{"formula": "TiV2WN2", "sg": "Imm2", "case": "(010) surface, 6.3 Å film", "xc": "r2SCAN", "surface energy [J/m2]": 2.14}
{"formula": "MoNiB₂(001)", "sg": "Pnma", "case": "8.9 Å slab", "xc": "LDA", "remark": "doubtful: it includes the strain energy of another functional's geometry", "surface energy [J/m2]": 2.61}
{"formula": "Ti3Cu4Ge2", "sg": "P-62m", "case": "(10-10) surface, 5.3 Å film", "xc": "r2SCAN+rVV10", "remark": "doubtful: it includes the strain energy of another functional's geometry", "surface energy [J/m2]": 2.34}
{"formula": "Ba₅Ca(010)", "sg": "Amm2", "case": "4.3 Å slab", "xc": "r2SCAN+SOC", "remark": "doubtful: it includes the strain energy of another functional's geometry", "surface energy [J/m2]": 0.37}